Calculated properties

TiSn2Pt2Se10 (C2/m), at 1.5 GPa | r²SCAN+D3(BJ) | distance from titanium to the furthest atom in its first coordination sphere 2.582 Å | relative volume variation -4.557 %
C1 Mo2 N1 Ti2 (Imm2), -1.5% biaxial strain in the (100) plane | r²SCAN | distance from titanium to the furthest atom in its first coordination sphere 2.120 Å | perpendicular strain ε⊥ along the (100) normal 1.373 %
Co12 Mo1 Ta1 Ti2 (Fmm2) | PBEsol | distance from titanium to the furthest atom in its first coordination sphere 2.581 Å
Hf3TiPt6 (Amm2), +1% biaxial strain in the (001) plane | r²SCAN | distance from titanium to the furthest atom in its first coordination sphere 3.460 Å | perpendicular strain ε⊥ along the (001) normal -0.772 %